Calculations on the electrode reaction [WO₂F₃(OH)]²⁻ + H⁺ + e⁻ = [WOF₃(OH)₂]²⁻ (aq) with ωB97M-V/SMD//B3LYP-D4 with 12 explicit outer waters (remark: the method's mean absolute error on like measurements is 0.19 V) yield a standard potential E° vs. SHE of -0.60 V.
With ωB97M-V/SMD//B3LYP-D4, we obtain for the aqueous oxidation of the Si-Si bond of SiH(SiH3)(OH)-SiH3 (a cluster model of silicon) by H2SO5 (3 further explicit waters, etchant at 1 mol/L, its parts already together, multistep oxidation) (remark: this method missed its lab check; probably too high, as this functional overestimates saddles with a long O-O bond) an electronic energy of the second transition state relative to the separated reactants (2 Si-O bonds form, Si-Si breaks, O-O breaks and H transfer) of 47.3 kJ/mol.
Calculations on an O atom (bonded to 2 Ga and 1 Zn; 3.17 Å from the defect) (the lower in coupling of 2 such) at an O vacancy (charge +2; the missing O was bonded to 2 Ga and 1 Zn; nearest metals Ga at 1.9 Å, Zn at 2.0 Å, Ga at 2.7 Å, Ga at 3.3 Å and Zn at 3.4 Å) in amorphous Ga-Zn oxide (Ga:Zn = 1:1) with LAK on r2SCAN geometries (remark: such values missed their lab check; a learned potential made the glass) yield a ¹⁷O NMR quadrupolar coupling parameter C_Q of 4.84 MHz.
With LAK on r2SCAN geometries, we obtain for an O atom (bonded to 3 Ga; 3.13 Å from the defect) at an O vacancy (charge +2; the missing O was bonded to 3 Ga; nearest metals Ga at 2.1 Å, Ga at 2.4 Å, Ga at 3.0 Å, Ga at 3.1 Å and Ga at 3.6 Å) in amorphous ternary oxide containing indium and gallium in a mole ratio of 1 to 5 (remark: such values missed their lab check; a learned potential made the glass; includes a lasting rearrangement of the glass) a ¹⁷O NMR quadrupolar coupling parameter C_Q of -5.22 MHz.
Calculations on the band of the symmetric N-H stretch of NH2 bonded to Si (one mode per cell) at the reacting site after the step N-H* + SiMe3(NMe2) → N-SiMe3* + HNMe2 on Si(100)-(2×1), with one NH2 and one H on each dimer, and every NH2 on the same side of the row (1.2 nm² cell) with r2SCAN+rVV10 (remark: not checked against measurements; the product may have lower forms) yield an IIR per cell (E ⊥ surface) of 1.9 km/mol.
Calculations on substitutional C on an O site with added H near the amorphous Al₂O₃/amorphous InGaZn₄O₇ interface (0.3 Å into the a-Al₂O₃ from interface 1) with HSE06 (remark: one site in one model; this method missed its lab check) yield a (+1/-1) charge transition level above the a-InGaZn₄O₇ VBM of 2.37 eV.
Calculations on a Ti–Mg defect pair (Ti_Hf–Mg_Hf) in baddeleyite-type HfO₂ (net magnetization 0 μB (q = 0), 1 μB (q = -1), metastable geometry for q = -1) with r²SCAN (remark: one charge is never the lowest (negative U); this method missed its lab check) yield a (0/-1) charge transition level above the VBM of 0.88 eV and a (0/-1) charge transition level below the CBM of 3.71 eV.
Calculations on an ordered alloy with Cd on 1 of 8 In sites in InP in F-43m (neutral In7CdP8 cell of symmetry F-43m, in shear on (111) along [11-2], other stresses relaxed) with r²SCAN yield a relative volume change at 1.4% shear strain of 0.0 %, a relative volume change at 3.5% shear strain of 0.0 %, a relative volume change at 7% shear strain of -0.2 %, a relative volume change at 10.5% shear strain of -0.4 %, a relative volume change at 14% shear strain of -0.7 % and a relative volume change at 17.5% shear strain of -1.0 %.
With r2SCAN ΔSCF on HSE06 geometries, we obtain for an O atom (bonded to 2 Si at 1.64 to 1.65 Å with an angle of 137°; 2.6 Å from the defect's centre; 0.2 Å into the Si0.75Ge0.25 from the Si0.75Ge0.25/SiO2 interface at the channel's lower face) at interstitial H (charge +1; 1.4 Å into the amorphous SiO2 from the Si0.75Ge0.25/SiO2 interface at the channel's lower face) in a stack of HfO₂/SiO₂ on s-Si₀.₇₅Ge₀.₂₅(001) (pseudomorphic to Si) (remark: atoms' shifts narrowly missed their lab check; one small model of the interface; the alloy is an ordered stand-in; not converged with the cell's size; includes this model's interface dipole) an O 1s core-electron binding energy (CEBE) minus its mean inside the amorphous SiO₂ on the channel's top face without the defect of -1.07 eV.
Calculations on one HCl molecule in amorphous SiO2 of ordinary density, built by bond switching (at one cell's lowest site, centred 3.19 Å from the nearest atom of the undisturbed glass, closest contact H to O 1.95 Å) with rev-vdW-DF2 on r2SCAN+rVV10 geometries (remark: not checked against measurements; the glass is a bond-switching model) yield a binding energy of the dissolved species in the host (free gas as zero, negative if bound) of -0.41 eV.
Calculations on MoF₆(g) + 4 SiH₃N(CH₃)₂(g) → MoSi₂(s) + 2 SiHF₃(g) + 4 HN(CH₃)₂(g) + 3 H₂(g) with rev-vdW-DF2 (remark: this method missed its lab check, putting depositions too far uphill) yield a reaction energy (electronic) of -7.11 eV, a free energy of reaction, ΔGr, at 200 °C and a partial pressure of 1 bar for each gas of -9.11 eV, a free energy of reaction, ΔGr, at 300 °C and a partial pressure of 1 bar for each gas of -9.56 eV and a free energy of reaction, ΔGr, at 400 °C and a partial pressure of 1 bar for each gas of -10.00 eV.
With harmonic transition-state theory on rev-vdW-DF2, we obtain for the elementary step Ir(cyclo[CCH₂CH₂CHCHCH₂CH₂CH])(MeCp)(ads) → Ir(MeCp)(ads) + cyclo[CCH₂CH₂CHCHCH₂CH₂CH](ads) on Ir(100) (remark: this method missed its lab check on barriers; a much lower path may exist; no saddle, and the path may rise further) a log10 of the backward rate constant in site⁻¹ s⁻¹ at 300 °C and unit coverages of -0.5.